Computed values

| Crystal | Case | Functional | Remark | Effective activation Gibbs energy at 25 °C (maximum rise above the lowest preceding minimum, reactants included) [kJ/mol] |
|---|---|---|---|---|
| aqueous-phase silicon–oxygen bond scission by HF2⁻ in silicon oxynitride modeled as the Si(NH2)2(OH)-OSiH3 cluster | 3 additional explicit water molecules, 1 M etchant, associative mechanism, second alternative to the lowest pathway found | r2SCAN-D4/SMD//B3LYP-D4 | this method missed its lab check | 78.0 |